Calculated properties

DFT (PBE) run on ZrTaCoSi2 (space group I-4m2, tetragonal), ε_biax = -3% in the (001) plane finished: lattice constant a = 3.697 angstrom, unit cell dimension c = 11.33 angstrom, calculated density = 8.305 g/cm3, mean NN distance = 2.500 angstrom, minimum first-shell distance around Co = 2.490 angstrom, distance from Co to its farthest first-shell neighbor = 2.614 angstrom
LAK run on InGa2BAs4 (space group P3m1, trigonal) finished: theoretical band gap = 0.00 eV
PW91 run on LaZrCoAu (space group Amm2, orthorhombic) finished: DOS within ~0.2 eV of EF = 0.879 states/eV per atom, average band velocity magnitude at EF = 3.275 10⁵ m/s
TPSS run on RbOH (space group Cmcm), +3% shear strain between [010] and [001] (remark: doubtful: it relaxed to a cell whose proportions differ from the given one's by over 8%) finished: average electron effective mass = 0.52 m_e